Calculated properties

Formula & Space group & System & Method & Remark & Result \\
\hline
HZO (HfZrO$_4$) & Pc, #7 & point defect $\mathrm{Cr_{Hf}}$, polar orthorhombic phase, Hf and Zr in alternate (001) planes, charge -2, spin 2, about C1 symmetry & PBEsol on HSE06 geometries & - & net spin on all the Cr atoms 3.60 electrons; net spin on all the Hf atoms 0.04 electrons; net spin on all the O atoms 0.28 electrons; net spin on all the Zr atoms 0.09 electrons \\
germanium (Ge) & - & point defect $\mathrm{Cr_{Ge}}$, at the measured lattice, charge -1, spin 3/2, about C3v symmetry & PBEsol on HSE06 geometries & may be spin-contaminated; sensitive to the k-mesh & net spin on all the Cr atoms 3.21 electrons; net spin on all the Ge atoms -0.21 electrons \\